La3SnC2 in I4/mmm by SOGGA11 => atomic volume 24.3 Å³/atom